Simulation summary

According to PBEsol + dilute-defect thermodynamics with r2SCAN vibrations, V_Mo in MoSi2 [I4/mmm, tetragonal] (remark: the same calculation in r2SCAN missed its lab check on diffusion in compounds; may not be converged with the cell's size) has a log10 ceq (per lattice site) at 400 °C, stoichiometric composition of -17.1, a log10 ceq (per lattice site) at 400 °C, Mo-rich by 0.2 at.% of -37.3 and a log10 ceq (per lattice site) at 400 °C, Si-rich by 0.2 at.% of -2.6.